Computed values

amorphous SiO2 with 4.1 OH/nm², band of the torsion of OH bonded to Si (mixed with the rock of CH3 bonded to N; the higher in wavenumber of 2 such; one mode per cell) at the reacting site after the step O-H* + SiMe3(NMe2) → O-SiMe2(NMe2)* + CH4, 1.5 nm² supercell / r2SCAN+rVV10 (remark: such values missed their lab check in r2SCAN+rVV10; one small patch, and a learned potential made the glass; noisy force constants; the product may have lower forms) / band position (harmonic approximation): 1083 1/cm / vibrational wavenumber in the harmonic approximation with hydrogen exchanged for deuterium: 770 1/cm
2×1-reconstructed (100) face of silicon with each row consisting of identically oriented NH2–Si–Si–H dimers, band of the rock of NH2 bonded to Si (2 modes per cell) at the reacting site after the step N-H* + HfCl4 → N-HfCl3* + HCl, 1.2 nm² supercell / r2SCAN+rVV10 (remark: the product may have lower forms) / intensity-weighted band center in the harmonic approximation: 828 1/cm / vibrational wavenumber in the harmonic approximation with hydrogen exchanged for deuterium: 620 1/cm
β-Si3N4 (space group P63/m), C on Si's site next to interstitial O, charge -2, C1 symmetry, further mode above the host's phonon bands: the only one, largest on an N with 2 Si as neighbours / r²SCAN (remark: further local modes may be missing) / harmonic wavenumber ν̃: 1259 1/cm
fluorinated monoclinic HfO2(-111), with 18.3 F per nm², band of the antisymmetric Hf-F stretch of F bonded to three Hf (mixed with the Hf-F stretch of F bonded to two Hf; 3 modes per cell), 1.3 nm² supercell / r2SCAN+rVV10 (remark: such values missed their lab check in r2SCAN+rVV10) / intensity-weighted band center in the harmonic approximation: 526 1/cm
theta-Al2O3 (space group C2/m), F on O's site next to interstitial H, charge 0, at a 3-fold site of O, C1 symmetry, local vibrational mode: the 3rd highest of 3, a bend or wag of H across its bonds to Al and Al / RPBE at r2SCAN's lattice / harmonic wavenumber ν̃: 1172 1/cm